Simulation summary

Q: What does r2SCAN meta-GGA give for an In atom (with a share of the trapped electrons; neighbours O at 2.08, 2.18 and 2.18 Å; nearest metal In at 2.87 Å; 2.18 Å from the defect) at an O vacancy (charge 0; the missing O was bonded to 3 In and 1 Ga; nearest metals In at 2.2 Å, Ga at 2.2 Å, In at 2.4 Å, In at 2.8 Å and In at 3.0 Å) in amorphous InGaZnO4 of low density (5.53 g/cm³) (remark: such values missed their lab check, which had only other elements; a learned potential made the glass)?
A: The ¹¹⁵In NQCC (C_Q) is -323 MHz and the EFG asymmetry parameter η is 0.28.